crystal	system	functional	remark	formation energy [eV per atom]
WTe2	2D sheet	r2SCAN	doubtful: it includes the strain energy of another functional's geometry	-0.09